First-principles data

compound	system	method	remark	lg of the substrate-to-substrate uptake rate ratio, Ru(0001) divided by SiO₂, T = 150 °C	lg of the substrate-to-substrate uptake rate ratio, Ru(0001) divided by SiO₂, T = 250 °C	lg of the substrate-to-substrate uptake rate ratio, Ru(0001) divided by SiO₂, T = 350 °C
bare Ru(0001) vs. a-SiO₂ (4.1 OH/nm²)	initial uptake of tetrakis(ethylmethylamido)hafnium after the inhibitor butanal (100 Pa; a layer with a one-molecule gap in each cell wherever it stays), precursor at 10 Pa	transition-state theory on optB88-vdW//r²SCAN+rVV10 (no better than guessing on published processes)	r2SCAN+rVV10 missed its lab check on sticking probabilities; first steps on ideal surfaces, not a film's selectivity; one patch of a glass that a learned potential made; the slab has a lower form; this approach missed its lab check on selectivity; uptake on Ru(0001) may be too high; uptake on SiO2 may be too high	-2.8	-4.3	-5.3